Computed values

Ta2W2C3Si (010) (C2/m, No. 12), film 4.6 angstroms in thickness by r2SCAN -> work function 4.55 eV
BaZn (10-10) (P63/mmc, No. 194), film 12.0 angstroms in thickness by PBEsol -> surface energy σ 0.63 J/m^2
Y2Pd4ZnSi3 (P-4m2, No. 115) by optPBE-vdW -> average DOS within approximately ±0.4 eV of the Fermi level 0.531 states/eV per atom
Ca4MgCdP2As2 (Cm, No. 8) by WC (remark: doubtful: it includes the strain energy of another functional's geometry) -> formation energy -1.02 eV per atom
Ca3Cu7Mg2 (R-3m, No. 166) by N12 -> formation energy -0.02 eV per atom
LaPt4Zn6 (P-6m2, No. 187), neutral Pt monovacancy (V_Pt) (10-fold site), 33 atoms per supercell by r2SCAN+SOC -> average DOS within approximately ±0.4 eV of the Fermi level 0.356 states/eV per atom
Zr5Ge3 (P63/mcm, No. 193), Sb substituting for Ge (Sb_Ge), 1 out of 12 by optB88-vdW (remark: doubtful: it includes the strain energy of another functional's geometry) -> substitution energy E_sub 0.47 eV
La3Ag3Ga6Al2In (F222, No. 22) by MACE-MPA-0 (machine-learned potential) -> cell volume per atom 21.3 A^3/atom